Task: estimate the LDA on r2SCAN+rVV10 geometries result for a shorted MIM capacitor with Mo(110) electrodes and a tetragonal (P42/nmc) Hf₀.₅Zr₀.₅O₂(100) dielectric (8 cation planes thick, ordered alloy, clamped to the polar phase's lattice, pseudocubic indices, fourfold axis in the plane along the polar phase's long axis, bcc Mo strained to fit the film, abrupt single-domain model) (remark: not checked against measurements).
Answer: magnitude of the film's internal electric field along the surface normal 0.1 MV/cm